Task: estimate the TASK result for interstitial H near the Si2N2O/Si(001) interface (0.4 Å from interface 2 in a-Si2N2O, bonded to 1 N for q = +1 and to 1 N for q = -1) (remark: one site in one model; shallow levels aren't counted).
Answer: stable charge across the gap of Si 1 e

Task: estimate the HISS result for a Si-site vacancy with 2 H atoms added, near the interface of SiO2 on (001) Si (model 2) (Si side of interface 1, d = 2.7 Å) (remark: one site in one model; shallow levels aren't counted).
Answer: stable charge across the gap of Si 0.00 e

Task: estimate the r2SCAN meta-GGA result for a trivalent silicon center (three Si-Si back bonds) plus added hydrogen near the (001) Si/HfSiO4 boundary (interface 2 (lower Si(001) face in contact with HfSiO4), 0.6 Å into the Si) (remark: one site in one model; shallow levels aren't counted; a lower structure may be missing).
Answer: stable charge across the gap of Si 0.00 e